Calculated properties

W in place of one Si atom 1.9 Å below the Si-terminated NbSi2(10-12) surface
functional: r2SCAN+rVV10 on rescaled rev-vdW-DF2 geometries
remark: the same calculation in rev-vdW-DF2 missed its lab check on pure metals
W-for-Si substitution energy vs. solid tungsten and silicon: 2.20 eV
impurity segregation energy, E(this site) − E(same site type 4.1 Å deep): -0.33 eV

Si-terminated PtSi(011) with one Pt atom 4.0 Å below the surface replaced by As, axes b < a < c
functional: rev-vdW-DF2
remark: this method missed its lab check on pure metals
substitution energy E_sub with AsH₃ gas minus 3/2 H₂ as the As reservoir and solid Pt as the Pt reservoir: 2.28 eV